| Formula | Case | Theory | Gd–O nearest-neighbour bond length for charge 0 [Å] | off-centre displacement of the Gd atom at charge 0 [Å] | Gd–O nearest-neighbour bond length for charge -1 [Å] | off-centre displacement of the Gd atom at charge -1 [Å] |
|---|---|---|---|---|---|---|
| zircon-type ZrSiO4 | Gd at the Si position (GdSi) | DD-RSH-CAM | 2.06 | 0.56 | 2.03 | 0.04 |